{"formula": "Al3Pt2", "sg": "P-3m1", "case": "C at a vacancy of Pt near Pt on Al's site, substituting one 2d Al atom", "xc": "r2SCAN meta-GGA", "distance from the C defect atom to the nearest Pt site of the perfect lattice [Å]": 0.93}